compound & space group & case & method & remark & defect formation energy [eV] \\
\hline
rock-salt indium nitride & - & neutral In-site vacancy, 32-atom supercell, N-rich conditions & PBE+D3(BJ) & doubtful: it includes the strain energy of another functional's geometry & 4.46 \\
In$_2$GeSiO$_7$ & Cm & neutral H interstitial defect, 33-atom cell, μ$_i$ = μ$_i$(pure element) & DFT (PBEsol) & - & 0.65 \\
ordered W$_{0.5}$Mo$_{0.5}$SeTe & P3m1 & neutral Li interstitial defect, 24-atom cell, μ$_i$ = μ$_i$(pure element) & DFT-LDA & doubtful: it includes the strain energy of another functional's geometry & -0.23 \\
Hf$_2$ZrS$_5$Te & P3m1 & neutral Te-site vacancy, 36-atom cell, μ$_i$ = μ$_i$(pure element) & DFT-LDA & doubtful: it includes the strain energy of another functional's geometry & 2.92 \\
B1 lead sulfide & - & neutral Pb-site vacancy, 32-atom supercell, S-rich conditions & DFT (PBEsol) & - & 1.16 \\
w-boron nitride & P6$_3$mc & neutral B-site vacancy, 48-atom supercell, B-rich conditions & r²SCAN+rVV10 & doubtful: it includes the strain energy of another functional's geometry & 7.98 \\
Ba2PCl & R-3m & neutral Cl-on-P antisite, 28-atom cell, from the pure elements & MS2 & doubtful: it includes the strain energy of another functional's geometry & -1.21 \\
YPtGa$_3$ & I$\bar{4}$m2 & neutral Pt-on-Ga antisite (5-fold site), 25-atom cell, μ$_i$ = μ$_i$(pure element) & r²SCAN+D3(BJ)-ATM & doubtful: it includes the strain energy of another functional's geometry & -0.41 \\